First-principles data

| formula | symmetry | theory | permittivity at 633 nm (ε1) | permittivity at 633 nm (ε2) |
|---|---|---|---|---|
| Eu-Au-In compound EuAuIn4 | No. 63 | r2SCAN | -14 | 26 |